Crystal & System & Theory & Remark & Optical permittivity along a & Optical permittivity along b & Optical permittivity along c \\
\hline
perovskite SrTiO3 with 1 Ba for Sr and 1 Hf for Ti in 8 formula units & one quasi-random cell, stress-free, space group R3, pseudocubic axes a ≤ b ≤ c & PBEsol on r²SCAN+rVV10 geometries & this method missed its lab check & 5.82 & 5.82 & 5.82 \\
8-formula-unit SrHfO$_{3}$ perovskite supercell with 2 Sn substituted for Hf & one quasi-random supercell, stress: none, space group: P21/m, pseudocubic axes: a ≤ b ≤ c & PBEsol on r²SCAN+rVV10 geometries & this method missed its lab check & 4.36 & 4.40 & 4.40 \\
perovskite-phase BaTiO$_{3}$ with Na occupying 4 of the Ba sites and Ta occupying 4 of the Ti sites in 8 formula units & 1 SQS, stress = 0, SG Cc, pseudocubic a ≤ b ≤ c & PBEsol on r²SCAN+rVV10 geometries & this method missed its lab check & 5.59 & 5.48 & 5.48 \\
(001)-oriented BaTiO$_{3}$/BaSnO$_{3}$ perovskite superlattice & 3 and 1 cation planes in turn, stress-free, space group Amm2, pseudocubic axes a ≤ b & GGA-PBEsol & the same calculation in PBEsol on the r2SCAN+rVV10 structure missed its lab check & 5.37 & 5.37 & 5.68 \\
perovskite-phase SrTiO$_{3}$ with Ca occupying 1 of the Sr sites and Hf occupying 1 of the Ti sites in 8 formula units & single SQS, zero stress, space group P1, pseudocubic axes with a ≤ b ≤ c & PBEsol on r²SCAN+rVV10 geometries & this method missed its lab check & 5.82 & 5.87 & 5.76 \\
perovskite-type SrHfO$_{3}$ co-doped on the Hf sublattice with 1 In and 1 Nb per 8 formula units & most stable configuration found, fully relaxed, P$\bar{1}$ symmetry, pseudocubic a ≤ b ≤ c & GGA-PBEsol & the same calculation in PBEsol on the r2SCAN+rVV10 structure missed its lab check & 4.53 & 4.56 & 4.53 \\
perovskite BaTiO3 with 1 Bi for Ba and 1 Li for Ba in 8 formula units & lowest arrangement found, stress-free, space group P4mm, pseudocubic axes a ≤ b ≤ c & GGA-PBEsol & the same calculation in PBEsol on the r2SCAN+rVV10 structure missed its lab check & 6.14 & 6.14 & 5.39 \\
anatase TiO2 with 1 In for Ti and 1 Ta for Ti in 16 formula units & lowest arrangement found, stress-free, space group Pm, the ideal anatase cell's axes a ≤ b & PBEsol on r²SCAN+rVV10 geometries & this method missed its lab check & 6.55 & 6.50 & 5.96 \\
Sr$_{5}$Ti$_{4}$O$_{13}$ in the Ruddlesden-Popper structure with 2 substitutional Zr on the Ti sublattice per 2-formula-unit cell & lowest arrangement found, stress-free, space group Cc, the ideal Ruddlesden-Popper cell's axes a ≤ b & PBEsol on r²SCAN+rVV10 geometries & this method missed its lab check & 5.42 & 5.42 & 5.31 \\
(111)-oriented SrZrO$_{3}$/BaZrO$_{3}$ perovskite superlattice & stress-free P$\bar{1}$ phase, 2/2 cation-plane repeat, referred to the pseudocubic cell with a ≤ b ≤ c & PBEsol on r²SCAN+rVV10 geometries & this method missed its lab check & 4.80 & 4.82 & 4.82 \\
perovskite BaZrO3 with 1 Cd for Ba in 8 formula units & stress-free, space group Pm, pseudocubic axes a ≤ b ≤ c & GGA-PBEsol & the same calculation in PBEsol on the r2SCAN+rVV10 structure missed its lab check & 4.98 & 5.08 & 4.95 \\
perovskite KTaO3 & (111) film at +2% biaxial strain, space group Cm, pseudocubic axes a ≤ b ≤ c & DFT-LDA & the same calculation in PBEsol on the r2SCAN+rVV10 structure missed its lab check & 5.54 & 5.54 & 5.56 \\
perovskite SrZrO3 with 2 Na for Sr and 1 O vacancy in 8 formula units & lowest arrangement found, stress-free, space group Pm, pseudocubic axes a ≤ b ≤ c & PBEsol on r²SCAN+rVV10 geometries & this method missed its lab check & 4.54 & 4.54 & 4.44 \\
anatase TiO$_{2}$ co-doped with 1 La on Ti and 1 Cl on O sites per 16 formula units & most stable arrangement identified, P1 cell fully relaxed at 0 GPa, ideal anatase axis convention with a ≤ b & PBEsol on r²SCAN+rVV10 geometries & this method missed its lab check & 6.08 & 5.88 & 5.56 \\
Ruddlesden-Popper Sr5Ti4O13 with 1 Ca for Sr in 2 formula units & stress-free, space group P1, the ideal Ruddlesden-Popper cell's axes a ≤ b & DFT-LDA & the same calculation in PBEsol on the r2SCAN+rVV10 structure missed its lab check & 5.87 & 5.88 & 5.69 \\
(111) rs-MgO/rs-ZnO SL & stress-free P$\bar{3}$m1 phase, 2/1 cation-plane repeat, referred to the pseudocubic cell with a ≤ b ≤ c & DFT-LDA & the same calculation in PBEsol on the r2SCAN+rVV10 structure missed its lab check & 3.63 & 3.63 & 3.63 \\